DFT (LDA) predicts that Co4STe3 (P4mm) has a density of states within about 0.2 eV of the Fermi level of 1.098 states/eV per atom.
hybrid DFT (HSE06) gives Ti2CuAl3 (P63/mmc) (sheared by +3.6% between the [11-20] and [0001] axes) a computed band gap of 0.00 eV.